{"formula": "a-InGaZnO4 (cooling rate 270 K/ps)", "case": "O atom (bonded to 1 In and 3 Zn; 3.31 Å from the defect) at an O vacancy holding two H (charge +2; as one H on metal and a hydroxyl; the missing O was bonded to 1 In, 1 Ga and 2 Zn; nearest metals Ga at 1.8 Å, In at 2.1 Å, Zn at 2.4 Å, Zn at 2.5 Å and In at 3.5 Å)", "xc": "LAK on r2SCAN geometries", "remark": "such values missed their lab check; a learned potential made the glass", "quadrupole coupling C_Q of ¹⁷O [MHz]": 2.59}